We ran DFT (PBEsol) on CsYMgTe3 (Cmcm, no. 63) (element: Cs) and found that its lowest PBEsol frequency among zone-center optical phonons and cell-doubling modes is 15 cm-1.
When CsNd2CuSe4 (Cmcm, no. 63) is calculated with DFT (PBEsol), the lowest PBEsol frequency among zone-center optical phonons and cell-doubling modes is 20 cm-1.
When CsLa2CuTeS3 (Cmcm, no. 63) (element: Cu) is calculated with DFT (PBEsol), the lowest PBEsol frequency among zone-center optical phonons and cell-doubling modes is 24 cm-1.
We ran DFT (PBEsol) on KLa2CuTeS3 (Cmcm, no. 63) (element: K) and found that its lowest PBEsol frequency among zone-center optical phonons and cell-doubling modes is 21 cm-1.
When RbAc2CuSeS3 (Cmcm, no. 63) (element: Cu) is calculated with DFT (PBEsol), the lowest PBEsol frequency among zone-center optical phonons and cell-doubling modes is 19 cm-1.